DFT results

baddeleyite-type hafnium oxide, H interstitial complexed with a C atom occupying an O lattice site, most favourable atomic arrangement for each defect charge; HSE06 (remark: not checked against measurements); lowest diagonal component of the elastic dipole tensor in its principal axes, for charge state +1 and a Fermi level at the valence band edge (positive if it swells the crystal): -0.9 eV; intermediate principal double-force moment of the defect (elastic dipole, positive = expansive), charge +1, Fermi level at the top of the valence band: 5.3 eV; P1 in the +1 charge state for EF = Ev (elastic dipole principal values ordered P1 ≥ P2 ≥ P3, positive for dilatation of the crystal): 9.3 eV
monoclinic zirconia, Na interstitial, in the most stable geometry along its diffusion pathway; HSE06 (remark: a rival form or path lies close; not checked against measurements); lowest diagonal component of the elastic dipole tensor in its principal axes, for charge state +1 and a Fermi level at the valence band edge (positive if it swells the crystal): 3.3 eV; intermediate principal double-force moment of the defect (elastic dipole, positive = expansive), charge +1, Fermi level at the top of the valence band: 11.0 eV; P1 in the +1 charge state for EF = Ev (elastic dipole principal values ordered P1 ≥ P2 ≥ P3, positive for dilatation of the crystal): 14.3 eV
4H-SiC (P63mc), B on C's site next to interstitial O, in its lowest form at each charge; DD-r2SCAN (remark: not checked against measurements); lowest diagonal component of the elastic dipole tensor in its principal axes, for charge state +2 and a Fermi level at the valence band edge (positive if it swells the crystal): 5.3 eV; intermediate principal double-force moment of the defect (elastic dipole, positive = expansive), charge +2, Fermi level at the top of the valence band: 16.8 eV; P1 in the +2 charge state for EF = Ev (elastic dipole principal values ordered P1 ≥ P2 ≥ P3, positive for dilatation of the crystal): 29.3 eV
wurtzite GaN (P63mc), Rh on Ga's site, in its lowest form at each charge; HSE06 (remark: not checked against measurements); lowest diagonal component of the elastic dipole tensor in its principal axes, for charge state +1 and a Fermi level at the valence band edge (positive if it swells the crystal): -0.9 eV; intermediate principal double-force moment of the defect (elastic dipole, positive = expansive), charge +1, Fermi level at the top of the valence band: 2.9 eV; P1 in the +1 charge state for EF = Ev (elastic dipole principal values ordered P1 ≥ P2 ≥ P3, positive for dilatation of the crystal): 9.6 eV